1. CaCdSi2O6 (C2/c): LDA density 4.310 g/cm³, mean distance to the nearest neighbour 1.733 Å, lattice constant a 9.957 Å, lattice constant b 9.287 Å, lattice constant c 5.202 Å, β of the conventional cell 102.5 °
2. ScInN2 (R-3m), neutral Sc-on-In antisite, 28-atom cell, from the pure elements: SevenNet-l3i5 (machine-learned potential) defect formation energy -4.5 eV
3. ordered Ga$_{0.8}$Al$_{0.2}$As (#8), (010) surface plane, 6.1 Å thick film: vdW-DF (remark: doubtful: it includes the strain energy of another functional's geometry) surface energy 0.7 J/m2
4. GeSiN$_{2}$O (#4), (100) surface plane, 9.6 Å thick film: PBEsol calculated band gap 2.8 eV